Simulation summary

Compound & System & Theory & Highest occupied level of the slab (after the step, with any gaseous product gone, relative to vacuum) [eV] & Lowest unoccupied level of the slab (after the step, with any gaseous product gone, relative to vacuum) [eV] & Change in the cell's outward dipole (after the step, with any gaseous product gone, from the surface before the step) [e Å] \\
\hline
α-cristobalite SiO2(101) with a single-silanol density of 4.9 nm⁻² & reaction O-InMe2* + N2O → O-InMe(OMe)* + N2 (oxidant's insertion; following O-H* + InMe3 → O-InMe2* + CH4; the grafted In is bonded to one O and one OH of the surface), slab area 1.63 nm² per cell & r²SCAN+rVV10 & -6.48 & -1.55 & 0.11 \\